DFT results

When monoclinic AlGe3Ni8 (Pm) is calculated with DFT-r2SCAN, the D_calc is 8.66 g/cc, the E_compound − E_competing phases is 2 meV/atom, the atomization energy per atom is 4.68 eV atom⁻¹ and the total DOS at the Fermi energy is 0.38 per eV per atom. When tetragonal As2Ge (P-42_1m) is calculated with DFT-r2SCAN, the magnetic moment per atom is 0.00 μB per atom.